DFT results

## (100) BaGaAlSe₄ surface (I222, No. 23)
r²SCAN results
ionization energy: 6.11 eV

## germanium monoarsenide (GeAs) (C2/c, No. 15), (001) surface plane
r²SCAN results
ionization energy: 5.43 eV

## Sb₂O(SO₄)(TeO₃) (P1̄, No. 2), (001) surface plane
r²SCAN results
ionization energy: 7.80 eV

## (110) trippkeite copper(II) metaarsenite surface
r2SCAN+U results
ionization energy: 6.35 eV

## (101) LuCuS₂ surface (Pnma, No. 62)
r²SCAN results
ionization energy: 5.03 eV

## (100) BaCu₂O₂ surface (I4₁/amd, No. 141)
r2SCAN+rVV10 results
ionization energy: 3.45 eV

## (010) Zn₁₅PdTe₁₅ surface (Pmn2₁, No. 31)
r²SCAN results
ionization energy: 4.98 eV

## (110) LaZr₂N₄ surface (Pnma, No. 62)
r²SCAN results
ionization energy: 3.10 eV